DFT results

We ran DFT (r2SCAN) on vacancy-mediated migration of Sc in NbN (niobium(III) nitride) (#187) (occupying the Nb lattice site, associated with a missing Nb atom) (remark: not checked against measurements; activation energies built on it missed their lab check) and found that its migration barrier (within the (001) plane) is 3.11 eV, its upper bound on the migration barrier (in all three dimensions) is 3.54 eV and its top of the highest hop in which the guest moves (above the lowest guest-vacancy pair) is 1.78 eV.

When interstitial H near the interface of HfO2 on Si(001) (0.7 Å into the amorphous HfO2 from interface 1, the upper (001) face of Si against HfO2, bonded to 1 O at charge +1, bonded to 1 Hf + 1 Si at charge -1) is calculated with hybrid DFT (HSE06) (remark: one site in one model; one charge is only metastable; its rebonding leaves an atom further out short of a bond; its depth differs with its charge; this method missed its lab check; includes rebonding), the vertical level above valence band of Si (charge 0 to +1) is 0.09 eV, the relaxation energy after the vertical transition (charge 0 to +1) is 2.56 eV and the mass-weighted displacement ΔQ between the charge states (+1/0) is 7.2 amu^½ Å.

When cubic zinc-blende GaN with 4.17% of the cations substituted by Sr and 4.17% by Sn (0 GPa, Ga44Sr2Sn2N48 quasirandom supercell, single configuration) is calculated with DFT-PBEsol (remark: not checked against measurements), the lattice constant a is 4.558 Å.

When an As dangling bond with one As, one Ga and one In back-bond near the Al2O3/As-terminated In0.5Ga0.5As(001) interface (1.4 Å into the In0.5Ga0.5As from interface 2, the lower As-terminated (001) face of In0.5Ga0.5As against Al2O3, total charge 0, reaction: among the atoms of As-H + HCl, a step that breaks As-H, As-H and Ga-As and forms As-As and H-H) is calculated with r²SCAN+rVV10 (remark: one path at one site in one model; not checked against measurements), the reaction energy (final less initial state) is 0.97 eV.

We ran HISS on Pb on Mg's site in MgO (Fm-3m) (net spin 0 μB at charge +2 and 1 μB at charge +1) (remark: such values missed their lab check) and found that its emission width at 0 K (electron capture at charge +2) is 0.89 eV and its emission width at 0 K (hole capture at charge +1) is 0.81 eV.

We ran r²SCAN+rVV10//rev-vdW-DF2 on the step SiH2Cl2* → SiH2Cl* + Cl* on Si-precovered CsCl-type RuSi(110) (Ru/Si termination, 14.4 Si nm⁻²) (0.97 nm² of surface per periodic cell) (remark: not checked against measurements; the surface itself rearranges) and found that its reaction energy (each species adsorbed separately) is -0.36 eV.

We ran r²SCAN+rVV10 on the reaction Si-N + HCl → Si-Cl + H-N of one molecule with one Si-N bond in amorphous Si2N2O (at one 1.7 Å bond picked as typical, with the attacked Si bonded to 4 N, and the leaving N to 3 Si at angles of 111° and 116° to the bond) (remark: this method missed its lab check on reaction energies; a learned potential made the glass; the molecule splits at another bond first; the attacked bond doesn't fully break) and found that its free energy of reaction (each gas at 1 bar, 25 °C) is 1.44 eV, its free energy of reaction (each gas at 1 bar, 400 °C) is 2.05 eV and its free energy of reaction (each gas at 1 bar, 900 °C) is 2.84 eV.

We ran ωB97X-D3(BJ) on the reactant complex of the gas-phase ligand exchange Mo(CH2CHCH2)Cp(CO)2 + AlI3 → MoCpI(CO)2 + Al(CH2CHCH2)I2 (S = 0) and found that its Al-C distance (bond that the reaction forms) is 4.04 Å and its Al-C Mayer bond order (bond that the reaction forms) is 0.00.

When Li on Ga's site next to Sc on Ga's site in wurtzite GaN (P63mc) (net spin 3 μB at charge +1 and 2 μB at charge 0) is calculated with HISS (remark: the same atoms are lower as another defect; the spin is unsure; this method missed its lab check), the transition level above valence band (+1/0) is 0.42 eV and the transition level below conduction band (+1/0) is 3.64 eV.

When the product complex of the gas-phase protolysis RhCp(CO)2 + CH3SH → Rh(CH3S)(CO)2 + CpH (S = 0) is calculated with ωB97X-D3(BJ), the H-C distance (bond that the reaction forms) is 1.10 Å and the H-C Mayer bond order (bond that the reaction forms) is 0.92.

We ran rev-vdW-DF2 on an antiparallel bilayer of GaSe-type AlSe on ZrS2 sliding from AbC AccA to AbC BaaB stacking (bottom-up stacking notation, uppercase anions, strained into a commensurate 1×1 cell) (remark: not checked against measurements; sensitive to the choice of valence shells) and found that its interlayer binding energy (in AbC AccA stacking) is 17.89 meV/Å², its sliding barrier (out of AbC AccA stacking) is 20.83 meV per unit cell, its sliding barrier per area (out of AbC AccA stacking) is 1.751 meV/Å², its sliding barrier (out of AbC BaaB stacking) is 5.85 meV per unit cell and its peak interlayer shear stress (out of AbC AccA stacking) is 345 MPa.

We ran r²SCAN-D4/SMD//B3LYP-D4 on Si-N bond breaking in silicon nitride (modeled by the cluster Si(NHSiH3)2(OH)-NHSiH3) by an aqueous F⁻/NH4⁺ etchant (microsolvated by 3 additional H2O, c(preassociated etchant) = 1 mol/L, associative path) (remark: this method missed its lab check; ωB97M-V's Si-N barriers are far below those from measured etch rates) and found that its Gibbs energy barrier at 25 °C (largest rise from the reactants or any minimum reached first) is 42.6 kJ/mol and its log10 of the Eyring rate per bond in s⁻¹ (25 °C, 1 mol/L of preassociated etchant) is 5.3.